| formula | space group | system | functional | remark | result |
|---|---|---|---|---|---|
| hexagonal La2O3 | P-3m1 | Ge on La's site next to Y on La's site, charge 0, spin 1/2, about Cs symmetry, nucleus: La with 7 O at 2.38 to 2.72 Å, 3.91 Å from the atom with the most spin, mean of 2 alike | PBEsol on HSE06 geometries | this charge is never the stable one | Voronoi atomic spin population ρ 0.007 electrons |
| monoclinic hafnium oxide | - | lithium interstitial paired with hafnium-site scandium, charge +1, spin 1/2, about C1 symmetry, nucleus: Sc with 7 O at 2.04 to 2.27 Å and 1 Li at 2.43 Å, part of the defect, 2.19 Å from the atom with the most spin | HSE06 | - | Voronoi atomic spin population ρ -0.011 electrons; integrated s spin density inside the atomic PAW sphere -0.001 electrons; p contribution to the site's PAW-sphere spin magnetisation -0.002 electrons; d contribution to the site's PAW-sphere spin magnetisation -0.012 electrons |
| rutile SnO2 | P42/mnm | F on O's site next to Ga on Sn's site, charge +1, spin 1/2, about Cs symmetry, nucleus: Sn with 6 O at 2.05 to 2.10 Å, 4.71 Å from the atom with the most spin, mean of 2 alike | HSE06 | - | Voronoi atomic spin population ρ 0.000 electrons; d contribution to the site's PAW-sphere spin magnetisation 0.001 electrons |
| germanium-I | - | hydrogen interstitial paired with substitutional silicon, at the measured lattice, charge 0, spin 1/2, about C3v symmetry, nucleus: Ge with 1 H at 1.74 Å and 3 Ge at 2.41 to 2.42 Å, with the most spin | r²SCAN on HSE06 geometries | this charge is never the stable one; probably depends on the cell's size | Voronoi atomic spin population ρ 0.178 electrons |
| 4H-SiC | P63mc | Mg on Si's site next to Si on C's site, 4H polytype, charge +3, spin 1/2, on the quasi-cubic site of C and the quasi-cubic site of Si, about Cs symmetry, nucleus: Si with 3 C at 1.86 to 1.89 Å, 3.25 Å from the atom with the most spin | HSE06 | - | Voronoi atomic spin population ρ -0.033 electrons; integrated s spin density inside the atomic PAW sphere -0.005 electrons; p contribution to the site's PAW-sphere spin magnetisation -0.025 electrons; d contribution to the site's PAW-sphere spin magnetisation 0.004 electrons |
| 2H-aluminum nitride | - | nitrogen vacancy paired with aluminum-site zinc, charge -1, spin 1/2, about Cs symmetry, nucleus: Al with 3 N at 1.88 to 1.91 Å, with the most spin | DD-PBE0 on HSE06 geometries | - | Voronoi atomic spin population ρ 0.195 electrons |
| low quartz (silica) | - | silicon-site tin paired with silicon-site hafnium, charge +1, spin 1/2, about C1 symmetry, nucleus: Si with 4 O at 1.61 to 1.62 Å, 4.74 Å from the atom with the most spin | DD-PBE0 on HSE06 geometries | - | Voronoi atomic spin population ρ 0.000 electrons |
| ordered Hf₀.₅Zr₀.₅O₂ | Pc, monoclinic | zirconium-site yttrium paired with hafnium-site aluminum, polar orthorhombic phase, Hf and Zr in alternate (001) planes, charge -1, spin 1/2, about C1 symmetry, nucleus: Hf with 7 O at 2.02 to 2.37 Å, 2.37 Å from the atom with the most spin | PBEsol on HSE06 geometries | this charge is never the stable one | Voronoi atomic spin population ρ -0.008 electrons |
| beta-gallium oxide | C2/m, monoclinic | gallium vacancy paired with gallium-site calcium, charge -1, spin 1/2, on the Ga site with 4 O at a mean 1.84 Å and the Ga site with 6 O at a mean 2.00 Å, about C1 symmetry, nucleus: O with 1 O at 1.30 Å, 1 Ga at 2.18 Å and 1 Ca at 2.37 Å, with the most spin | r²SCAN on HSE06 geometries | - | Voronoi atomic spin population ρ 0.476 electrons |
| diamond cubic silicon | - | substitutional zinc paired with substitutional sulfur, charge +1, spin 1/2, about Cs symmetry, nucleus: Si with 4 Si at 2.36 to 2.37 Å, 3.83 Å from the atom with the most spin, mean of 2 alike | r²SCAN on HSE06 geometries | probably depends on the cell's size | Voronoi atomic spin population ρ 0.026 electrons |
| hexagonal gallium nitride | - | gallium-site manganese paired with gallium-site cadmium, charge +1, spin 1, about Cs symmetry, nucleus: Cd with 4 N at 2.15 to 2.28 Å, part of the defect, 3.24 Å from the atom with the most spin | r²SCAN on HSE06 geometries | - | Voronoi atomic spin population ρ 0.005 electrons |
| cubic Y2O3 | Ia-3 | Zn on Y's site, charge +2, spin 3/2, on the Y site with 6 O at a mean 2.28 Å, about C3 symmetry, nucleus: Y with 6 O at 2.20 to 2.39 Å, 2.39 Å from the atom with the most spin, mean of 3 alike | DD-PBE0 on HSE06 geometries | a lower, rearranged state exists; the ground state is unsure | Voronoi atomic spin population ρ -0.005 electrons |
| zinc-blende GaAs | F-43m | Ga on As's site next to interstitial H, charge 0, spin 1/2, about Cs symmetry, nucleus: Ga with 1 H at 1.69 Å and 3 Ga at 2.37 to 2.57 Å, part of the defect and with the most spin | r²SCAN on HSE06 geometries | - | Voronoi atomic spin population ρ 0.205 electrons |
| corundum (alumina) | - | aluminum-site yttrium paired with oxygen-site chlorine, charge 0, spin 1/2, about C1 symmetry, nucleus: Al with 6 O at 1.83 to 2.02 Å, 2.89 Å from the atom with the most spin | DD-PBE0 on HSE06 geometries | this charge is never the stable one | Voronoi atomic spin population ρ 0.008 electrons |
| C | Fd-3m | Os on C's site, charge +1, spin 1/2, about D2d symmetry, nucleus: C with 4 C at 1.51 to 1.56 Å, 2.59 Å from the atom with the most spin, mean of 8 alike | r²SCAN on HSE06 geometries | another electronic state than HSE06's | Voronoi atomic spin population ρ 0.024 electrons |
| hafnon (hafnium silicate) | - | oxygen vacancy paired with silicon-site aluminum, charge 0, spin 1/2, about Cs symmetry, nucleus: Hf with 7 O at 2.05 to 2.24 Å, 3.64 Å from the atom with the most spin | HSE06 | - | Voronoi atomic spin population ρ 0.165 electrons; integrated s spin density inside the atomic PAW sphere 0.002 electrons; p contribution to the site's PAW-sphere spin magnetisation 0.006 electrons; d contribution to the site's PAW-sphere spin magnetisation 0.063 electrons |
| m-zirconia | - | zirconium-site tantalum paired with oxygen-site chlorine, charge -1, spin 1/2, on the O site with 3 Zr at a mean 2.09 Å, about C1 symmetry, nucleus: Zr with 7 O at 2.07 to 2.30 Å, 3.39 Å from the atom with the most spin | PBEsol on HSE06 geometries | this charge is never the stable one | Voronoi atomic spin population ρ 0.008 electrons |
| orthorhombic Si₂N₂O (disilicon dinitride oxide) | Cmc2₁, orthorhombic | nitrogen-site carbon paired with nitrogen-site carbon, charge -1, spin 1/2, about C1 symmetry, nucleus: Si with 1 O at 1.64 Å, 1 N at 1.75 Å and 2 C at 1.75 to 1.80 Å, 1.8 Å from the atom with the most spin | HSE06 | - | Voronoi atomic spin population ρ -0.004 electrons; integrated s spin density inside the atomic PAW sphere -0.004 electrons; p contribution to the site's PAW-sphere spin magnetisation -0.009 electrons; d contribution to the site's PAW-sphere spin magnetisation 0.006 electrons |